Calculations on the reaction Mo(C6H6)2 → C12H11Mo* + H* (by C-H scission) at a full inhibitor layer of butanethiol (bound by BuSH → C4H9* + S* + ½ H2; 2.7 per nm²) on bare W(110) (1.48 nm² cell) with optB88-vdW//r2SCAN+rVV10 (remark: not checked against measurements; a structure isn't fully relaxed; the inhibitors move aside, over an unknown barrier) yield a reaction energy from the separated reactants to the adsorbed products of -0.56 eV.